Calculated properties

* SrMoF6 in I4/m, +2% strain applied along the [110] axis: r²SCAN lattice parameter c 8.736 angstrom, D_calc 2.908 g cm⁻³, ⟨dNN⟩ 2.010 angstrom, avg. transverse strain εT 0.008 %